Simulation summary

| crystal | symmetry | case | theory | remark | result |
|---|---|---|---|---|---|
| bare W(110) | - | HfCl4 adsorbed on a full inhibitor layer of 2,2,6,6-tetramethyl-3,5-heptanedione (enol) (bound by Hthd → C11H19O2* + ½ H2; 1.3 per nm²), 1.48 nm² cell | r²SCAN+rVV10 | not checked against measurements; it binds more strongly between the inhibitors | adsorption energy of the intact molecule, negative when bound -0.55 eV |
| GaAs | F-43m | slip by 1/2[1-10] on (111), in the shuffle set, under 3% tensile strain along the plane's normal, counting the work against that constant stress | HSE06 on r²SCAN geometries | not checked against measurements; the cell has little or no gap | unstable stacking-fault energy, also relaxed sideways 1252 mJ/m² |
| a-InGaZnO4 with interstitial O | - | at a site where it rests at charge 0 as a peroxide ion, with O bonded to Ga at 1.98 Å, Zn at 2.23 Å, In at 2.25 Å, and O bonded to Ga at 1.97 Å, Zn at 2.43 Å, Fermi level at the conduction band minimum, against ½O2 | hybrid DFT (HSE06) | a learned potential made the glass; not checked against measurements, and a related check on crystals missed; one site in one model | defect formation energy E^f[X^q] for q = 0 1.23 eV; defect formation energy E^f[X^q] for q = -2 -1.47 eV |
| methylated amorphous SiO2 (a model of SiOCH), with 2.8 Si-CH3 and 1.4 OH per nm² | - | tricarbonyl(1,3-cyclohexadiene)ruthenium adsorbed on a full inhibitor layer of (dimethylamino)trimethylsilane (bound by SiMe3(NMe2) + H* → SiC3H9* + C2H7N; 0.7 per nm²), 1.45 nm² cell, gas at 10 Pa | transition-state theory on r²SCAN+rVV10 | not checked against measurements; one patch of a glass that a learned potential made; the slab may have a lower form; with estimated vibrations | log10 θ_mol,eq (fractional, non-reactive) at 250 °C -8.8 |
| monoclinic ZrO2 | P2_1/c | complex formed by a substitutional carbon impurity at the oxygen site and a substitutional magnesium impurity at the zirconium site, charge +2, at a 3-fold site of O, C1 symmetry, local vibrational mode: the 2nd highest of 3, mainly a stretch of O-C | DFT (r2SCAN) | its lab check passed, but had no case like this | ω_harm 1107 1/cm; harmonic frequency with ¹³C substituted for ¹²C at the defect C atom 1081 1/cm; harmonic frequency ω with an O atom 1.34 Å away from the defect's C labeled as ¹⁸O instead of ¹⁶O 1086 1/cm |
| the gas-phase dissociation SrCp2 → SrCp + Cp | - | - | r²SCAN-D4//ωB97X-D3(BJ) | not checked against measurements | bond dissociation energy at 0 K 3.69 eV |
| Si | Fd-3m | interstitial Zn at the 30° Shockley partial, Burgers vector 1/6⟨112⟩, line along ⟨110⟩, glide plane (111), core structure: glide set, with its core atoms paired along the line, one defect per 15.4 Å of line | HSE06 on r²SCAN geometries | the same calculation in r2SCAN missed its lab check | defect–dislocation binding energy at EF = EV + 0.16 eV, positive for attraction 0.89 eV; defect–dislocation binding energy at EF = EV + 1.11 eV, positive for attraction 1.54 eV |
| amorphous ternary oxide containing gallium and zinc in a mole ratio of 1 to 1 | - | O atom (bonded to 2 Ga and 1 Zn; to 2 Ga and 2 Zn without the defect; 3.59 Å from the defect) at interstitial H (charge -1; as a hydroxyl; nearest metals Ga at 2.4 Å, Zn at 2.4 Å, Ga at 2.7 Å, Ga at 2.8 Å and Ga at 2.8 Å) | LAK on r²SCAN geometries | such values missed their lab check; a learned potential made the glass; metals trap two of the electrons, and in HSE06 such forms are almost never as stable as charge +1; includes a lasting rearrangement of the glass | ¹⁷O quadrupolar coupling constant C_Q 2.94 MHz |
| amorphous HfO2 surface with 6.7 F atoms per nm² | - | (dimethylamino)trimethylsilane adsorbed, 1.19 nm² cell | ωB97M-V//r²SCAN+rVV10 | not checked against measurements; one patch of a glass that a learned potential made; the slab has a lower form | adsorption energy of the intact molecule, negative when bound -1.67 eV |
| Sr3Sn5 | Cmcm | r2SCAN structure, axes b < a < c | LAK | - | ballistic-limit conductance per cross-sectional area, current crossing the (001) plane 0.261 ×10¹⁵ S/m²; ballistic-limit conductance per cross-sectional area, current crossing the (100) plane 0.176 ×10¹⁵ S/m²; ballistic-limit conductance per cross-sectional area, current crossing the (010) plane 0.239 ×10¹⁵ S/m²; ballistic-limit conductance per cross-sectional area, current crossing the (110) plane 0.236 ×10¹⁵ S/m²; ballistic-limit conductance per cross-sectional area, current crossing the (101) plane 0.216 ×10¹⁵ S/m²; ballistic-limit conductance per cross-sectional area, current crossing the (011) plane 0.253 ×10¹⁵ S/m² |
| the reaction cyclo[C(C(C)(CH2))CH(O)CHC(C)CHCH]* + O* → cyclo[C(C(C)(CH2))CH(O)CC(C)CHCH]* + OH* on Ru(0001) | - | - | rev-vdW-DF2 | this method missed its lab check | activation energy relative to the separately adsorbed reactants 2.19 eV |
| a-Al2O3 with a surface OH coverage of 7.2 per nm² | - | reaction [C5H7O2]* + Ru(EtCp)2 → EtCp* + [C5H7O2]Ru(EtCp)* (Ru(EtCp)2 = bis(ethylcyclopentadienyl)ruthenium) at a full inhibitor layer of acetylacetone (enol) (bound by Hacac + OH* → C5H7O2* + H2O; 3.6 per nm²), less one molecule per cell,, 1.11 nm² cell, gas at 10 Pa | transition-state theory on optB88-vdW//r²SCAN+rVV10 | not checked against measurements; from a constrained structure, not a true saddle; one patch of a glass that a learned potential made; the slab has a lower form; with estimated vibrations | log10 of the forward rate constant from the adsorbed state (s⁻¹) at 250 °C -46.0 |
| amorphous In-Ga-Zn oxide (In:Ga:Zn = 3:1:1) | - | O atom (bonded to 3 In and 1 Ga; to 2 In and 1 Ga without the defect; 2.88 Å from the defect) at interstitial H (charge -1; as a hydroxyl; nearest metals In at 2.7 Å, In at 2.7 Å, In at 2.9 Å, In at 3.0 Å and Ga at 3.0 Å) | DFT (r2SCAN) | not checked against measurements; a learned potential made the glass; metals trap two of the electrons, and in HSE06 such forms are almost never as stable as charge +1; without the cell's charged background, about 0.2 eV higher per unit of positive charge; with the core hole its sign may differ | initial-state O 1s core-level binding energy shift relative to the O average in the defect-free film 0.56 eV; initial-state O 1s core-level binding energy shift relative to the same atom in the defect-free structure 0.27 eV |
| gas-phase dissociation BHMeCl → BHCl + CH3 | - | - | ωB97M-V//ωB97X-D3(BJ) | not checked against measurements | bond dissociation energy at 0 K 4.59 eV |
| Ni(tmeda)Cl2 adsorbed on Si-terminated NiSi2(111) | - | tmeda: tetramethylethylenediamine | RPBE//rev-vdW-DF2 | the same calculation in rev-vdW-DF2 missed its lab check; may be bound too weakly, as this method favours another spin; some starts fell apart, so it may be short-lived | adsorption energy (negative values indicate binding) -0.21 eV; formation energy referenced to solid Ni and gas-phase CH4, NH3, HCl and H2 6.62 eV |
| Hf0.75Zr0.25O2 in the polar orthorhombic Pca2_1 phase | - | stress-free, one quasi-random Hf24Zr8O64 cell, uniform polarization reversal with the polar and spacer layers swapping roles | DFT-PBEsol | not checked against measurements; another path to the same state is lower | polarization switching barrier 93.0 meV per formula unit |